α-cristobalite SiO2(101) with 4.9 single silanols per nm², reaction O-Al(iBu)2* + NH3 → O-Al(iBu)(NH2)* + isobutane (co-reactant's ligand exchange; following O-H* + Al(iBu)3 → O-Al(iBu)2* + isobutane; the grafted Al is bonded to one O and one OH of the surface), 1.63 nm² cell by transition-state theory on RPBE//r²SCAN+rVV10 (remark: r2SCAN+rVV10 missed its lab check on barriers; a barrierless path may exist) -> log10 of the rate constant of crossing the barrier in s⁻¹ (from the adsorbed state, 400 °C) 6.7
otherwise clean germanium (001)-(2×1) surface, reaction BCl* → B* + Cl* (decomposition of an adsorbed fragment; the group's Cl moves to a surface Ge atom that is bonded to its site) bridging neighbouring atoms of two dimers in one row (Ge and Ge), surface cell area 2.56 nm² by transition-state theory on r²SCAN+rVV10 (remark: this method missed its lab check on barriers; the reference surface relaxed to a lower form; the surface rearranged as it relaxed) -> log10 of the rate constant of crossing the barrier in s⁻¹ (300 °C) -0.2, log10 of the rate constant of crossing the barrier in s⁻¹ (400 °C) 1.7, log10 of the rate constant of crossing the barrier in s⁻¹ (500 °C) 3.1
(0001) surface of β-Si3N4 with 6.0 NH2 nm⁻² and 6.0 NH nm⁻², etch step (*N)2(*NH)Si(NH2) + HBr(g) → (*N)2(*NH)SiBr + NH3(g) (HBr replacing NH2), surface unit cell of 1.50 nm² by transition-state theory on r²SCAN+rVV10 (remark: this method missed its lab check on barriers; a higher saddle may lie on the way; the saddle covers only a later part of the step) -> log10 of the rate constant of crossing the barrier in s⁻¹ (from the adsorbed state, 25 °C) -19.3, log10 of the rate constant of crossing the barrier in s⁻¹ (from the adsorbed state, 250 °C) -5.4, log10 of the rate constant of crossing the barrier in s⁻¹ (from the adsorbed state, 600 °C) 2.1